Bi1 Nb1 O6 Pb2 (No. 25) was studied in r2SCAN+rVV10, where its electron band mass equals 0.54 m_0. Within DFT-PBE, Cd1 Mg2 O6 Zn3 (No. 8) (+1% (001) biaxial strain, out-of-plane dimension fixed) (remark: doubtful: the differences between the cells may be largely numerical noise or rounding) is found to have a hole conductivity effective mass (directional harmonic mean) of 0.704 m_0. Within DFT-PBEsol, Ge1 Si1 (No. 166) (-0.5% equibiaxial strain in (112̄0)) is found to have a theoretical electronic band gap of 0.31 eV. Measurements on Si0.5Ge0.5 (alloy, amorphous) find an optical gap of 1.43 eV (film, hydrogenated a-Si,Ge:H, about 50 at.% Ge, magnetron sputtered, Tauc plot). Within DFT-PBE, Ti3AlO6 (R3) (remark: doubtful: it includes the strain energy of another functional's geometry) is found to have a ΔE_f of -2.89 eV/atom. Ni2Ag3Al3 (P4mm) was studied in WC, where its average DOS within approximately ±0.2 eV of the Fermi level equals 0.374 states/eV per atom. Within WC, Hf1 O8 Ta1 Ti2 (No. 44) (remark: doubtful: it includes the strain energy of another functional's geometry) is found to have a ΔE_f of -3.24 eV/atom. Within revPBE+D3(BJ), hcp Cd (-3% equibiaxial strain in (101̄0)) (remark: doubtful) is found to have a Fermi-surface average of v_F of 12.98 10⁵ m/s. Al2 Ga1 N4 Sc1 (No. 6) (+0.8% equibiaxial strain in (001)) was studied in DFT-PBE, where its theoretical direct band gap equals 3.207 eV.